Computed values

When the complex formed by yttrium on the zirconium site and carbon on the oxygen site in HZO [Pc] (polar orthorhombic phase, Hf and Zr in alternate (001) planes, charge 0, spin 1/2, on the O site with 2 Hf and 1 Zr at a mean 2.11 Å, about C1 symmetry, nucleus: Zr with 7 O at 2.00 to 2.27 Å and 1 C at 2.73 Å, 2.73 Å from the atom with the most spin) is calculated with PBEsol on HSE06 geometries (remark: this charge is never the stable one), the e²qQ/h (⁹¹Zr) is 28.5 MHz and the ∫(ρ↑ − ρ↓) dV over the atom's Voronoi cell is 0.016 electrons.